{"compound": "monoclinic Ge2SiC3", "space_group": "Cm, #8", "system": "(010) slab, slab thickness = 6.4 Å", "method": "DFT-LDA", "electron affinity (EA) [eV]": 4.50}
{"compound": "orthorhombic AlMo3", "space_group": "Immm, #71", "method": "GGA-PBE", "unit cell dimension a [Å]": 3.186, "unit-cell edge length b [Å]": 4.420, "length of lattice vector c [Å]": 8.836, "calculated density [g/cm³]": 8.403, "nearest-neighbor distance averaged over all atoms [Å]": 2.666, "minimum atomic pair distance r_min [Å]": 2.647, "observed": "AlMo3 (Pm-3n): density = 8.619 g/cm³ (X-ray)"}
{"compound": "chalcopyrite lithium indium ditelluride", "space_group": "I-42d, #122", "system": "neutral Li self-interstitial (Li_i), relative to the pure elements, supercell of 32 atoms", "method": "vdW-DF-C09", "remark": "doubtful: it includes the strain energy of another functional's geometry", "formation energy E_f [eV]": -0.29}
{"compound": "monoclinic Sn2Si6Ge5C3", "space_group": "C2, #5", "method": "GGA-PBE", "Ge–neighbour distance averaged over the 4 closest atoms [Å]": 2.444, "C–neighbour distance averaged over the 4 closest atoms [Å]": 2.111}
{"compound": "monoclinic hafnium zirconate (HfZrO4)", "space_group": "Pc, #7", "system": "(010) slab, slab thickness = 10.1 Å", "method": "HSE06@PBE", "theoretical smallest valence-to-conduction band gap at the same k-point [eV]": 5.301}
{"compound": "GaTeCl", "space_group": "Pnnm", "system": "sheet, 3 layers", "method": "PBE+D3(BJ)", "cleaving energy [J/m²]": 0.27}
{"compound": "tetragonal AlB2N3", "space_group": "I-4m2, #119", "system": "(100) slab, slab thickness = 8.1 Å", "method": "LAK", "remark": "doubtful: it includes the strain energy of another functional's geometry", "surface formation energy [J/m²]": 2.06}
{"compound": "CsRbLiInCl6", "space_group": "R3m", "method": "SevenNet-0 (machine-learned potential)", "heat of formation [eV/atom]": -1.72}